Computed values

We ran PET-OMat-S (machine-learned potential) on rhombohedral F6FeLi in R-3 and found that its frequency of the lowest Γ-point optical mode (negative values denote imaginary frequencies) is 93.82 1/cm.
When rhombohedral F6NaOs in R-3 is calculated with DFT-PBEsol, the frequency of the lowest Γ-point optical mode (negative values denote imaginary frequencies) is -70.51 1/cm.
We ran DFT-PBEsol on hexagonal AsLaNi in P6_3/mmc and found that its frequency of the lowest Γ-point optical mode (negative values denote imaginary frequencies) is 65.26 1/cm.
When monoclinic CdKNaO2 in C2/m is calculated with DFT-HSE06, the frequency of the lowest Γ-point optical mode (negative values denote imaginary frequencies) is 57.12 1/cm.